Hf4FeSi in P4/mcc, (101) surface, 8.2 Å film by LDA (remark: doubtful: it includes the strain energy of another functional's geometry) -> surface energy 2.38 J/m²
In3N2P in R3, #146, V_P^{0} (site 1 of 2), 24 atoms per supercell, pure elements as reference by PET-MAD-S 1.6 (machine-learned potential) -> defect formation energy 1.25 eV
KLiO (potassium lithium oxide) in Cmce, #64, (0 0 1) facet, slab thickness = 12.8 Å by HSE06 -> mean distance to the nearest neighbour 2.079 Å, distance between the film's outermost nuclei 11.36 Å, shortest distance between two atoms 1.703 Å
PdAu2In intermetallic in I-4m2, #119, (1 0 0) facet, slab thickness = 10.3 Å by PET-OMAD-S (machine-learned potential) -> surface energy 1.17 J/m²